First-principles data

Ni6SnAs in P4/mmm / r2SCAN / mean net atomic charge of Ni from Bader analysis -0.07 e / mean net atomic charge of Sn from Bader analysis 0.57 e / mean net atomic charge of As from Bader analysis -0.16 e
K2CeGe2O6 in C2/m / r²SCAN+U / average Bader volume of K 19.5 Å^3 / average Bader volume of Ce 15.9 Å^3 / average Bader volume of Ge 11.6 Å^3 / average Bader volume of O 17.2 Å^3
Cd2Ge7O16 in P-4b2 / HSE06 / calculated energy band gap 4.30 eV
D022 VPd3 in I4/mmm / r2SCAN / principal EFG component V_zz at the V site -0.66 ×10²¹ V/m² / asymmetry parameter η of the V EFG tensor 0.88 / absolute value of the nuclear quadrupole coupling constant of vanadium 0.836 MHz / highest-frequency V NQR line 0.164 MHz
Ti5RuPd4 in P4/mmm / r2SCAN / cell volume per atom 15.5 Å^3/atom
Ca2Ir3AlSi4 in P-4m2 / r2SCAN / PDOS(E_F) of calcium 3d orbitals per eV per atom of Ca 0.37 / PDOS(E_F) of iridium 5d orbitals per eV per atom of Ir 0.58 / PDOS(E_F) of aluminum 3p orbitals per eV per atom of Al 0.20 / PDOS(E_F) of silicon 3p orbitals per eV per atom of Si 0.41
C12N2Br2F8 in P2_1/c / r²SCAN+rVV10 / average Bader volume of C 8.2 Å^3 / average Bader volume of N 12.8 Å^3 / average Bader volume of Br 33.5 Å^3 / average Bader volume of F 14.4 Å^3
Cs3K3MgF8 in R-3m / HSE06 / calculated direct band gap 6.59 eV / calculated E_g (with SOC) 6.58 eV